DFT-HSE06 gives AlGaSe₃ [Pmm2] (superlattice with 1/1 periodicity) an avg. distance from Al to its 4 NNs of 2.408 Å.